Calculated properties

crystal  theory  result
Σ9(221) grain boundary in Ir with S at interstitial site 1 and Cl at the tight substitutional site  PET-MAD (a learned potential)  grain boundary segregation energy per defect -2.04 eV; excess volume ΔV/A 2.04 Å
Σ27(115) copper grain boundary (second variant) with sulfur occupying interstice 3  r²SCAN  grain boundary segregation energy per defect -0.49 eV; grain boundary formation energy 0.34 J/m^2; excess volume ΔV/A 1.14 Å; area-specific resistance 0.6629 fΩ m²
Ru (10-11) GB with C_i (site 1) + V_Ru (loose site) in a 2× cell  PET-MAD (a learned potential)  grain boundary segregation energy per defect -0.238 eV; excess volume ΔV/A 0.626 Å
Rh Σ5(310) grain boundary with S at interstitial site 1  PET-MAD (a learned potential)  grain boundary segregation energy per defect -1.93 eV; excess volume ΔV/A 0.728 Å